DFT results

Within rev-vdW-DF2, NH$_2$ adsorbed on the (111) face of iridium with an existing adlayer of 3.1 acac/nm² (1.61 nm² cell, acac: acetylacetonate) (remark: the layer rearranges into a lower form than its reference; the layer has a lower arrangement that the search missed; the search may have missed a lower arrangement of the layer) is found to have a shortest interfacial N–Ir bond, adsorbate N to surface Ir of 2.08 Å and a d(N–H) in the adsorbate of 1.02 Å.